Computed values

ordered Sn0.5Ge1.5Pb3 (I-4m2) by MS1 => D(E) averaged from about 0.2 eV below to about 0.2 eV above E_F 0.203 states/eV per atom
hexagonal NbB2, under +1.5% shear between [11-20] and [0001] by HSE06 hybrid DFT => D(E) averaged from about 0.2 eV below to about 0.2 eV above E_F 0.276 states/eV per atom, average band velocity magnitude at E_F 10.32 10⁵ m/s
Ir8Ni (I4/mmm), uniaxial [100] strain of +0.75% by HSEsol+SOC => D(E) averaged from about 0.2 eV below to about 0.2 eV above E_F 0.858 states/eV per atom
Sn (C2/m) by vdW-DF2 => D(E) averaged from about 0.2 eV below to about 0.2 eV above E_F 0.140 states/eV per atom
Co4Al3Si (P4/mmm), at a pressure of 10 GPa by r2SCAN meta-GGA => D(E) averaged from about 0.2 eV below to about 0.2 eV above E_F 0.292 states/eV per atom, spin polarization around the Fermi energy 58.31 %, largest single-site spin moment (m_max) 0.674 μ_B
CoCuBi3 (P63mc) by DFT (PBEsol) => D(E) averaged from about 0.2 eV below to about 0.2 eV above E_F 0.754 states/eV per atom
Ta4SnC2As (P-6m2), +0.8% biaxial strain in the (0001) plane by HSE12s => D(E) averaged from about 0.2 eV below to about 0.2 eV above E_F 0.286 states/eV per atom, strain energy E_s 1.627 meV/atom, mean biaxial stress (tension positive) 2.375 GPa
TaMoRuCo4Rh (Amm2), uniaxial [100] strain of +3% by HISS => D(E) averaged from about 0.2 eV below to about 0.2 eV above E_F 0.367 states/eV per atom
La2Ta2C3 (C2/m) by vdW-DF2 => D(E) averaged from about 0.2 eV below to about 0.2 eV above E_F 0.654 states/eV per atom
IrSn2 (Fm-3m), biaxial ε_∥ = -0.8%, (001) plane by BLYP => D(E) averaged from about 0.2 eV below to about 0.2 eV above E_F 0.488 states/eV per atom, average band velocity magnitude at E_F 6.816 10⁵ m/s, strain energy E_s 1.382 meV/atom, mean biaxial stress (tension positive) -1.130 GPa
W4Fe5Ge (P4/mmm) by MS-B86bl => D(E) averaged from about 0.2 eV below to about 0.2 eV above E_F 0.619 states/eV per atom, spin polarization around the Fermi energy 48.27 %, largest single-site spin moment (m_max) 1.936 μ_B
AuCd-type MoPt, biaxial ε_∥ = -1.5%, (001) plane by DFT (PBEsol) => D(E) averaged from about 0.2 eV below to about 0.2 eV above E_F 0.680 states/eV per atom, average band velocity magnitude at E_F 3.948 10⁵ m/s, strain energy E_s 13.28 meV/atom, mean biaxial stress (tension positive) -9.968 GPa